Computed values

Crystal; Space group; Method; Result
Bi₂CuO₂Br₃; P4/nmm, No. 129; hybrid DFT (HSE06); "calculated minimum direct energy gap 1.84 eV; calculated Eg (with SOC) 1.45 eV"
RbAlSb2; Cm; hybrid DFT (HSE06); calculated minimum direct energy gap 1.83 eV
Rb3Cu2Ge2Cl13; Pmm2; hybrid DFT (HSE06); calculated minimum direct energy gap 0.76 eV
KNaSi₈; P2₁/c, No. 14; hybrid DFT (HSE06); calculated minimum direct energy gap 0.37 eV
CdGeI₄; C2/m, No. 12; hybrid DFT (HSE06); calculated minimum direct energy gap 2.90 eV
NaLaS4; P4/nbm; hybrid DFT (HSE06); calculated minimum direct energy gap 2.70 eV
NaCa₂LaS₄; I4/mmm, No. 139; HSEsol; "calculated minimum direct energy gap 3.13 eV; density 3.28 g/cm3; formation energy with respect to competing phases 14 meV atom⁻¹"
Y₂O₂Se (yttrium oxyselenide); P3̄m1, No. 164; hybrid DFT (HSE06); calculated minimum direct energy gap 3.42 eV